We ran r2SCAN on LiVF4 (No. 65) and found that its DOS near EF (about ±0.4 eV) is 0.080 states/eV per atom, its spin polarization around the Fermi energy is 100 % and its largest on-site spin moment is 1.870 Bohr magnetons.

When a neutral Rb vacancy in CsRbCa2Bi2 (P4mm) (24-atom cell) is calculated with HSE06, the theoretical largest eigenvalue gap in the neighborhood of the Fermi level is 1.069 eV, the net spin magnetic moment per cell is 1 Bohr magnetons and the largest on-site spin moment is 0.391 Bohr magnetons.

When a (101) slab of Ti3IrRh2 (No. 123) (8.4 Å thick layer) is calculated with HISS, the DOS near EF (about ±0.2 eV) is 0.328 states/eV per atom.

We ran HSE06 on the (110) surface of Zr2TiCu (P4/mmm) (4.3 Å film) (remark: doubtful: it includes the strain energy of another functional's geometry) and found that its surface energy γ is 1.6 J/m².

When a (110) slab of CrZn4 (No. 87) (4.2 Å thick layer) is calculated with HSE06, the vacuum work function is 4.0 eV.

When a Pd dopant on an Ir site in LiSr3IrO6 (No. 167) (1 of 4 replaced) is calculated with HSE06 (remark: doubtful), the net spin magnetic moment per cell is 2.999 Bohr magnetons and the largest on-site spin moment is 1.440 Bohr magnetons.

When RuOsTe4 (P2/m) is calculated with r2SCAN, the hole effective mass (harmonic mean over directions) is 0.406 m_e.

When a neutral Ca vacancy (7-fold site) in Ca5Bi3O12 (P-62m) (40-atom cell) is calculated with r2SCAN, the average outward displacement of the defect's nearest neighbors is 0.161 Å and the maximum host-atom displacement Δr_max is 0.227 Å.

When a Fe dopant on a Cu site in SrCu2O2 (No. 141) (1 of 12 replaced) is calculated with r2SCAN, the a-axis lattice constant is 5.481 Å, the c is 9.783 Å, the mean dopant–neighbour distance over the 2 closest atoms is 1.829 Å and the relative change in volume per atom is 0.680 %.

We ran PBEsol on a Si dopant on a Ga site in GaAl2BAs4 (No. 160) (1 of 4 replaced) (remark: doubtful) and found that its substitution energy is 1.0 eV.

We ran AM05 on BaSr2InGaSn2 (No. 44) and found that its DOS near EF (about ±0.4 eV) is 0.392 states/eV per atom.

We ran PBEsol on KReCl6 (No. 225) and found that its enthalpy of formation is -1.0 eV/atom.

We ran SG4 on a (100) slab of Rb4GaI5 (No. 79) (16.9 Å thick layer) and found that its E_vac − E_CBM is 1.7 eV.

We ran r2SCAN+D3(BJ) on a Sc dopant on a Ca site in Ca2YPt9 (No. 12) (1 of 6 replaced) (remark: doubtful: it includes the strain energy of another functional's geometry) and found that its substitution energy is 0.0 eV.

When a Pt dopant on a Pd site in La2PdAs2 (No. 194) (1 of 6 replaced) is calculated with r2SCAN, the substitution energy is -0.2 eV.

When Hf4TaNb3N4 (I4mm) is calculated with r2SCAN, the enthalpy of formation is -1.2 eV/atom.

We ran PBEsol on a (110) slab of Ba4SrAu5 (No. 123) (11.0 Å thick layer) and found that its surface energy γ is 0.5 J/m².

We ran PBEsol on Ti substituting for Ta in TaNb2AlB8 (P6/mmm) (1 in 4) and found that its substitution energy is -1.5 eV.

When LiScIrSb (F-43m) is calculated with BLYP, the hole effective mass (harmonic mean over directions) is 0.313 m_e.

When In2Ga2N3As (No. 8) is calculated with HSE06, the DOS near EF (about ±0.2 eV) is 0.091 states/eV per atom.

When a (110) slab of Tl2ReCl2Br4 (No. 12) (5.7 Å thick layer) is calculated with HSE06 (remark: not the ground state), the average nearest-neighbor distance is 2.618 Å, the film thickness measured between the outermost atomic centers is 3.049 Å and the minimum distance between any two atoms is 2.355 Å.

When P substituting for S in FrNa2AsS4 (I-42m) (1 in 16) is calculated with HSE06, the substitution energy is 2.3 eV.

When an Al dopant on a Pt site in Cu3Au-type MnPt3 (1 of 24 replaced) is calculated with PBEsol, the DOS near EF (about ±0.4 eV) is 0.719 states/eV per atom, the spin polarization around the Fermi energy is 41.81 % and the largest on-site spin moment is 3.793 Bohr magnetons.

We ran HSE06 on an As dopant on a Ge site in Ni5SnGe (No. 123) (1 of 4 replaced) and found that its substitution energy is -0.5 eV.